Calculated properties

* MoMnCu6 in P-6m2: HSE06 (remark: not the ground state) near-Fermi-level density of states (DOS, window half-width ≈ 0.2 eV) 0.259 states/eV per atom, near-EF spin polarization -23.28 %, highest spin magnetic moment among all atomic sites 4.446 μ_B
* Hf2Ir2Co2GaAl in P-4m2: GGA-PBEsol volume 14.5 Å³ per atom
* ScIn3AlN5 in R3m: SevenNet-0 (machine-learned potential) (remark: without LO-TO splitting) highest optical phonon frequency at Γ 683 1/cm
* MnFeGe2 in P4/mmm: OFR2 (remark: doubtful) near-Fermi-level density of states (DOS, window half-width ≈ 0.2 eV) 0.637 states/eV per atom, average Fermi velocity 3.150 10⁵ m/s, near-EF spin polarization -41.96 %, highest spin magnetic moment among all atomic sites 1.813 μ_B
* Ta2Mn3Al in Cmmm, +2.4% biaxial strain in the (001) plane: SCAN+rVV10 near-Fermi-level density of states (DOS, window half-width ≈ 0.2 eV) 0.476 states/eV per atom, near-EF spin polarization -80.55 %, highest spin magnetic moment among all atomic sites 1.121 μ_B
* Ni5GaP in P4/mmm, +1% biaxial strain in the (100) plane: r²SCAN lattice parameter c 6.222 Å, ρ 8.226 g/cm^3, average nearest-neighbour interatomic distance 2.304 Å, shortest Ni–neighbor distance in the first coordination shell 2.208 Å, maximum first-shell Ni–neighbour separation r_max 2.549 Å, strain perpendicular to the (100) plane -0.971 %
* NbMoSi in Pnma: PET-OMat-S (machine-learned potential) volume 15.7 Å³ per atom
* Pt5CuP in P4/mmm, +2.4% uniaxial strain along [100], other dimensions held: r²SCAN near-Fermi-level density of states (DOS, window half-width ≈ 0.2 eV) 0.770 states/eV per atom, strain energy per atom 7.691 meV per atom, uniaxial tensile stress (negative in compression) 6.915 GPa
* LiLuTe2 in R-3m: GGA-PBEsol effective mass of electrons 0.35 mₑ
* BaSrSbBr in R3m: TASK calculated Eg^dir 2.454 eV
* Al4Zr2C5 in R-3m: r²SCAN cell parameter a 3.341 Å, lattice parameter c 41.00 Å, ρ 4.405 g/cm^3, average nearest-neighbour interatomic distance 2.090 Å, shortest Al–neighbor distance in the first coordination shell 1.936 Å, maximum first-shell Al–neighbour separation r_max 2.159 Å
* NpAsS in P4/nmm, +0.5% biaxial strain in the (001) plane: r²SCAN magnetization M 1.27 μB/atom
* C4H21NO6 in P21/m: optB88-vdW calculated band-gap energy 4.53 eV
* TiNb3Co8 in P3m1: GGA-PBEsol magnetization M 0.27 μB/atom
* In2AlGaS4 in P1, on the lattice of In2AlGaSe4: GGA-PBEsol average nearest-neighbour interatomic distance 2.452 Å, average distance from the S site to its 2 nearest neighbors 2.314 Å
* MgLuNi2P2 in P-3m1, on the lattice of MgLaNi2P2: PBEsol+U near-Fermi-level density of states (DOS, window half-width ≈ 0.2 eV) 0.590 states/eV per atom